tetragonal ScIn in P4/mmm, Zr substitutional on Sc, 1 in 16 by r²SCAN => substitution energy 0.30 eV
In2AsSb in P1, Ge substituting for Sb (site 1 of 2), 1 in 8 by r²SCAN => substitution energy 0.98 eV
trigonal Co2AlSi2 in P-3m1, Sn substitutional on Al, 1 in 9 by GGA-PBEsol => substitution energy 1.96 eV
monoclinic Pb5Se2Te3 in C2/m, Li substitutional on Pb (next to 6 Se), 1 in 15 by HSE (remark: doubtful: it includes the strain energy of another functional's geometry) => substitution energy -0.18 eV
tetragonal LiCd2AlSe4 in I-4, Zn substitutional on Al, 1 in 5 by GGA-PBEsol => substitution energy 1.98 eV
orthorhombic TiGeO4 in P21212, Sb substitutional on Ge, 1 in 8 by WC (remark: doubtful: it includes the strain energy of another functional's geometry) => substitution energy 2.08 eV
tetragonal YAuO in P4/nmm, Zr substitutional on Y, 1 in 8 by WC (remark: doubtful: it includes the strain energy of another functional's geometry) => substitution energy 0.58 eV
orthorhombic YNi3Zn2 in Cmmm, Ti substitutional on Y, 1 in 6 by r²SCAN => substitution energy 1.35 eV
hexagonal Sc6MoAs2 in P-62m, Lu substitutional on Sc (12-fold site), 1 in 18 by GGA-PBEsol => substitution energy 0.37 eV
InGaSe2 in P-6m2, Sn substituting for Ga (next to 1 In and 3 Se), 1 in 12 by GAM (remark: doubtful: it includes the strain energy of another functional's geometry) => substitution energy 0.95 eV
scandium sesquisulfide (Sc2S3), F substitutional on S (3-fold site) in a sheet, 1 in 21 by SevenNet-l3i5 (machine-learned potential) => substitution energy -3.06 eV
Sr2Ta2O7 in Cmcm, K substituting for Sr (12-fold site), 1 in 8 by GGA-PBEsol => substitution energy 4.56 eV